First-principles data

Task: estimate the PET-OMat-S (machine-learned potential) result for Ga2AlPAs2 [Imm2].
Answer: bulk modulus B$_0$ 67 GPa